{"compound": "monoclinic Lu7Y8RuO16(O2)8", "space_group": "Cm", "method": "PBE0", "theoretical E_gap [eV]": 3.64}
{"compound": "orthorhombic Zr5Rh2In4", "space_group": "Pbam", "method": "r²SCAN", "formation energy from the elements [eV atom⁻¹]": -0.65}
{"compound": "BiMoO4", "space_group": "P21/c", "method": "r2SCAN+rVV10", "formation energy from the elements [eV atom⁻¹]": -1.84}
{"compound": "Zn4Te3Se", "space_group": "P-43m", "system": "(100) surface", "method": "r²SCAN", "surface energy per unit area [J m⁻²]": 0.46}
{"compound": "rhombohedral MgZn3Sb3", "space_group": "R-3", "method": "r2SCAN+rVV10", "total magnetic moment per atom [Bohr magnetons per atom]": 0.00}
{"compound": "orthorhombic Cr2Rh3", "space_group": "Cmcm", "method": "r2SCAN+rVV10", "theoretical density [g/cc]": 10.25, "energy above the convex hull of competing phases [meV atom⁻¹]": 38, "cohesive energy [eV atom⁻¹]": 5.10, "density of states at the Fermi level [per eV per atom]": 0.93}
{"compound": "tetragonal Pr4SbTe3", "space_group": "I4/mmm", "method": "r2SCAN+rVV10", "remark": "88% if the elements aren't told apart", "fractional area of the dominant set of symmetry-equivalent faces on the Wulff polyhedron [%]": 59}
{"compound": "NaIr2Si2", "space_group": "I4/mmm", "method": "r²SCAN", "total magnetic moment per atom [Bohr magnetons per atom]": 0.00}
{"compound": "trigonal Hf3C2N", "space_group": "P-3m1", "system": "dilute-limit Os incorporation", "method": "GGA-PBEsol", "solution enthalpy ΔH_sol of osmium [eV]": 2.35, "enthalpy of solution of Os at saturation [eV]": 2.35, "misfit volume of Os [Å³]": -5.5}
{"compound": "Heusler Co2TaGa", "system": "(110) surface, no spin", "method": "r²SCAN", "surface energy per unit area [J m⁻²]": 2.02}
{"compound": "orthorhombic CuSi", "space_group": "Immm", "method": "GGA-PBEsol", "compression modulus [GPa]": 130}
{"compound": "orthorhombic germanium difluoride", "space_group": "P212121", "method": "HSE", "theoretical E_gap [eV]": 5.21}